{"formula": "monoclinic Al5Cu7Zr", "sg": "Cm, No. 8", "case": "neutral zirconium on the aluminum site (next to 5 Al, 8 Cu and 1 Zr), 26-atom simulation cell", "xc": "HSE03", "density of states within about 0.4 eV of the Fermi level [states/eV per atom]": 0.281}
{"formula": "TaSn3S4Se4", "sg": "Pm", "xc": "rVV10", "calculated band gap [eV]": 0.0}
{"formula": "AgCu2PS4", "sg": "Pmn21", "case": "Mn substituting for P, 1 in 4", "xc": "r2SCAN meta-GGA", "substitution energy [eV]": -0.5}
{"formula": "tetragonal BaGe2PtSn", "sg": "I4mm, No. 107", "case": "neutral interstitial oxygen atom, 25-atom simulation cell", "xc": "DFT (PBEsol)", "density of states within about 0.4 eV of the Fermi level [states/eV per atom]": 0.344}
{"formula": "tetragonal GeSi4Sn", "sg": "I-4m2, No. 119", "case": "neutral germanium on the tin site, 30-atom simulation cell", "xc": "r2SCAN meta-GGA", "mean outward shift of the defect site's first shell of neighbours [Å]": -0.137, "largest shift of a host atom [Å]": 0.137}
{"formula": "tetragonal Mo2Si10TaW2", "sg": "I4/mmm, No. 139", "case": "tin incorporated on the silicon sublattice (next to 5 Si, 1 Ta and 4 W), with 5% tin", "xc": "r2SCAN meta-GGA", "lattice constant a [Å]": 3.237, "lattice constant c [Å]": 39.84, "mean distance from the doped site to its 10 nearest neighbours [Å]": 2.736, "change in volume per atom [%]": 2.358}
{"formula": "tetragonal In8Mg(001)", "sg": "I4/mmm, No. 139", "case": "slab thickness = 4.9 Å", "xc": "BEEF-vdW", "work function [eV]": 4.3}
{"formula": "monoclinic Pb3S2Te(010)", "sg": "C2/c, No. 15", "case": "slab thickness = 13.0 Å", "xc": "DFT-LDA", "ionization potential [eV]": 4.9}